DFT results

r2SCAN+rVV10 predicts that TlLa2CuS4 (Cmcm) has a computed spin-orbit-corrected direct band-gap energy of 1.36 eV.